Computed values

When TaRuS₄ (Pmn2₁, No. 31) is calculated with r²SCAN+rVV10, the states at the Fermi level per eV per atom of its element (Ru 4d) is 0.28, the states at the Fermi level per eV per atom of its element (Ta 5d) is 0.10 and the states at the Fermi level per eV per atom of its element (S 3p) is 0.16.
We ran DFT-r2SCAN on Ti₄Ni₂Pt₃ (C2/m, No. 12) and found that its states at the Fermi level is 0.79 per eV per atom.
We ran DFT-r2SCAN on V5AlC2 (Immm) and found that its states at the Fermi level is 0.47 per eV per atom.
We ran r²SCAN+U on Cs₃FeO₃ (P2₁/c, No. 14) and found that its electrons per atom (filled shells, Cs 5p) is 5.9, its band centre from the valence band top (filled shells, Cs 5p) is -8.49 eV, its electrons per atom (filled shells, Fe 3d) is 5.8, its band centre from the valence band top (filled shells, Fe 3d) is -4.80 eV, its electrons per atom (filled shells, O 2p) is 5.3 and its band centre from the valence band top (filled shells, O 2p) is -1.64 eV.
We ran DFT-r2SCAN on HfAu4Al2 (R-3m) and found that its interband ε2 (0.5 eV) is 128, its interband ε2 (0.75 eV) is 57, its interband ε2 (1 eV) is 34, its interband ε2 (1.25 eV) is 24, its interband ε2 (1.5 eV) is 16 and its interband ε2 (2 eV) is 10.
We ran DFT-r2SCAN on Ca₄RhZn₃ (Pmm2, No. 25) and found that its formation energy is -0.3 eV per atom.
When YIrIn₄ (Cmcm, No. 63) is calculated with DFT-r2SCAN, the width of hyperbolic range is 0.00 eV and the mean interband ε2 from 800 to 2500 nm is 35.
When Na₄V₂(PO₄)₃ (Cc, No. 9) is calculated with r²SCAN+U, the electrons per atom (filled shells, V 3d) is 3.3, the band centre from the Fermi level (filled shells, V 3d) is -2.18 eV, the electrons per atom (filled shells, P 3p) is 1.1, the band centre from the Fermi level (filled shells, P 3p) is -7.92 eV, the electrons per atom (filled shells, O 2p) is 5.1 and the band centre from the Fermi level (filled shells, O 2p) is -5.64 eV.
We ran DFT-r2SCAN on CaCr₂O₇ (P2₁, No. 4) and found that its mean Bader charge (Ca) is 1.67 e, its mean Bader charge (Cr) is 2.20 e and its mean Bader charge (O) is -0.87 e.
We ran DFT-r2SCAN on Sc2PdAuGa4 (Amm2) and found that its elastic constant (C44) is 45.4 GPa, its elastic constant (C55) is 71.1 GPa and its elastic constant (C66) is 81.6 GPa.
We ran DFT-r2SCAN on La₃TiP₅ (P6₃/mcm, No. 193) and found that its electrons per atom (filled shells, La 5d) is 2.0, its electrons per atom (filled shells, La 4f) is 0.2, its band centre from the Fermi level (filled shells, La 4f) is -1.64 eV, its electrons per atom (filled shells, Ti 3d) is 2.8, its band centre from the Fermi level (filled shells, Ti 3d) is -2.50 eV and its electrons per atom (filled shells, P 3p) is 3.7.
When RuAuZn (P4/nmm, No. 129) is calculated with DFT-r2SCAN, the states at the Fermi level per eV per atom of its element (Ru 4d) is 0.90, the states at the Fermi level per eV per atom of its element (Au 5d) is 0.063 and the states at the Fermi level per eV per atom of its element (Zn 3d) is 0.013.
We ran DFT-r2SCAN on Mg₂AgIn₃ (Pmm2, No. 25) and found that its volume is 23 Å³ per atom.
We ran r²SCAN shifted to the HSE06 gap on Cu₂(OH)₃Cl (C2/m, No. 12) and found that its refractive index at 589 nm (at 31° from a) is 1.83, its refractive index at 589 nm (along b) is 1.85 and its refractive index at 589 nm (at 58° from c) is 1.91. As measured, Cu2(OH)3Cl (paratacamite, R-3) has a refractive index of 1.842 (at 589 nm, in the basal plane).
When Cs₂NaAu₃F₁₂ (R-3, No. 148) is calculated with r²SCAN+SOC, the valence spin splitting is 0.00 meV, the valence spin splitting coefficient α is 0.00 eV Å, the conduction spin splitting is 0.00 meV and the conduction spin splitting coefficient α is 0.00 eV Å.
We ran r²SCAN+rVV10 on K₂CuP₃S₉ (P2₁/c, No. 14) and found that its electron effective mass is 1.40 electron masses.